First-principles data

hexafluoroacetylacetone (enol) adsorbed on α-cristobalite SiO2(101) with 4.9 Si-CH3 per nm², coverage 0.61 per nm², intact by rev-vdW-DF2//r²SCAN+rVV10 (remark: not checked against measurements) => adsorption energy (negative if bound) -0.36 eV